Computed values

At the r²SCAN level, W4Mo in I4/m shows a density of 17.41 g/cm³, an energy above competing phases of 3 meV/atom, a cohesive energy of 7.50 eV/atom and a states at Fermi level of 0.41 per eV per atom. According to r2SCAN+rVV10, Mg₂HgCd₂Se₅ in I4̄m2 has a density of 5.24 g/cm³, an energy above competing phases of 17 meV/atom and a cohesive energy of 2.96 eV/atom. According to r2SCAN+U, SnVO₄ in I4₁md has a density of 5.90 g/cm³ and an energy above competing phases of 40 meV/atom. At the r²SCAN level, BaMgSiO₄ in P6₃ shows a density of 4.00 g/cm³, an energy above competing phases of 22 meV/atom and a cohesive energy of 5.99 eV/atom. At the r²SCAN level, NiPd₃ in I4/mmm shows a density of 11.20 g/cm³, an energy above competing phases of 44 meV/atom, a cohesive energy of 4.22 eV/atom and a states at Fermi level of 1.07 per eV per atom. According to r2SCAN+rVV10, LiTaO₂ in P6₃/mmc has a density of 9.73 g/cm³, an energy above competing phases of -43 meV/atom and a cohesive energy of 6.55 eV/atom. According to r2SCANh, Ba₇SrTa₁₆O₄₈ in P3̄1m has a density of 7.04 g/cm³ and an energy above competing phases of 21 meV/atom. According to r²SCAN, FeGa4 in Im-3m has a density of 6.53 g/cm³, an energy above competing phases of 5 meV/atom, a cohesive energy of 3.28 eV/atom and a states at Fermi level of 0.29 per eV per atom.